First-principles data

bare Co(0001), bis(cyclopentadienyl)cobalt adsorbed on a full inhibitor layer of acetylacetone (enol) (bound by Hacac → C5H7O2* + ½ H2; 2.7 per nm²), less one molecule per cell,, 1.47 nm² cell; transition-state theory on r2SCAN+rVV10 (remark: not checked against measurements; with estimated vibrations); E_a(molecular desorption, 250 °C) in the Arrhenius rate law 1.04 eV; log10(A_des / s⁻¹) for molecular desorption at 250 °C 18.4; decadic logarithm of the molecular desorption rate constant in s⁻¹ at 150 °C 5.9; decadic logarithm of the molecular desorption rate constant in s⁻¹ at 250 °C 8.3; decadic logarithm of the molecular desorption rate constant in s⁻¹ at 350 °C 9.9
the Σ31 (7-32)[11-2] symmetric tilt grain boundary in diamond-cubic Si; r2SCAN (remark: not checked against measurements; may depend on the cell's size); work of separation relative to the crystal's relaxed free surfaces 2.43 J m⁻²
SiMe3(NEt2) adsorbed on TiN(111), with a full layer of NH in the places of the next N, undissociated, 1.08 molecules/nm²; vdW-DF2 (remark: not checked against measurements; an idealized termination); E_ads (negative for stable adsorption) -0.64 eV
C2H3O3⁻ = C2H2O3²⁻ + H⁺ in water, ligand, in any protonation state: glycolate; PBE0-D3(BJ)/SMD//B3LYP-D4 with 12 explicit outer waters (remark: the method's mean absolute error on like measurements is 1.6 log units); acidity constant pK_a at 25 °C 13.4
ferroelectric orthorhombic hafnium dioxide, Si_Hf defect, charge -1, spin 1/2, about C1 symmetry, nucleus: Si with 3 O at 1.68 to 1.71 Å, part of the defect and with the most spin; r2SCAN on HSE06 geometries (remark: the electron may be partly the host's own; the isotropic part lacks core polarization); isotropic hyperfine interaction with the ²⁹Si nucleus -1763 MHz; anisotropic ²⁹Si hyperfine constant b (A∥ = a + 2b) -57.5 MHz
layered hexagonal (held flat) Ga0.75Sc0.25N with In on 8.33% of the cation sites, stress-free, one quasi-random Ga32Sc12In4N48 cell; HSE06 on r2SCAN+rVV10 geometries (remark: not checked against measurements); relative energy (wurtzite phase = 0) 269.4 meV per formula unit
substitutional N on the O site in amorphous In-Ga-O (In:Ga = 1:2), O site, d(Ga–O) = 1.87, 1.88, 2.04 Å in the defect-free cell; r2SCAN (remark: a learned potential made the glass; not checked against measurements, and a related check on crystals missed; one site in one model); (+/−) CTL above the VBM 1.17 eV
magnesia (MgO), Ga_Mg defect, 1E20 defects/cc, defect charge +1, free-carrier scattering off; r2SCAN + T-matrix and Boltzmann transport (remark: this method missed its lab check on dopants that give free carriers); average phonon-defect relaxation rate 1/τ at 2 THz, mass mismatch only 0.39 ns⁻¹; average phonon-defect relaxation rate 1/τ at 3 THz, mass mismatch only 3.0 ns⁻¹; average phonon-defect relaxation rate 1/τ at 4 THz, mass mismatch only 19 ns⁻¹; average phonon-defect relaxation rate 1/τ at 6 THz, mass mismatch only 170 ns⁻¹; average phonon-defect relaxation rate 1/τ at 8 THz, mass mismatch only 36 ns⁻¹; average phonon-defect relaxation rate 1/τ at 12 THz, mass mismatch only 19 ns⁻¹